formula; space group; system; functional; remark; result
Ca2ZnP2; Cmc21; -; r2SCAN; -; "rms atomic displacement of calcium per Cartesian direction at 298 K 0.099 Å; rms atomic displacement of zinc per Cartesian direction at 298 K 0.101 Å; rms atomic displacement of phosphorus per Cartesian direction at 298 K 0.088 Å"
ZrBr; R-3m, #166; free holes; HSE06+SOC; -; "maximum S²σ/τ at 300 K 6.9 ×10¹⁰ W/(m K² s); maximum S²σ/τ at 600 K 9.2 ×10¹⁰ W/(m K² s); maximum S²σ/τ at 900 K 9.5 ×10¹⁰ W/(m K² s)"
Ag2PO3F; C2/c, #15; -; r2SCAN; -; "ε∞ 3.34; phonon contribution to the static permittivity 5.06; refractive index (RI) 1.83; Δn 0.062; normal-incidence reflectance below the band gap 0.086; electronic contribution to the polarizability 9.82 Å³ per formula unit"
CaZnOS; Cmc21, #36; -; r2SCAN; -; "NLO coefficient d_powder 1.15 pm/V; maximum second-order NLO coefficient d for co-polarized fundamental and SH waves 2.51 pm/V; Miller's delta 0.032 pm/V"
HgZnS2; P-4m2, #115; -; r2SCAN; -; "Raman shift Δν̃ of the most intense peak 301 cm⁻¹; area fraction of the most intense Raman line in per cent 57; Raman efficiency dS/dΩ of the most intense line 870 ×10⁻⁹ per cm per sr; Raman scattering efficiency integrated over the whole spectrum 1500 ×10⁻⁹ per cm per sr; mean optical dielectric constant 7.10"
BaYF5; C2/c, #15; -; r2SCAN; without LO-TO splitting; ω_max(Γ) 455 cm⁻¹
Rb3K5H8; R-3m, #166; -; r2SCAN; -; "rms atomic displacement of rubidium per Cartesian direction at 0 K 0.058 Å; rms atomic displacement of potassium per Cartesian direction at 0 K 0.070 Å; rms atomic displacement of hydrogen per Cartesian direction at 0 K 0.174 Å"
InMoO4F; C2/m, #12; -; r2SCAN; -; max. polar LO freq. 1008 cm⁻¹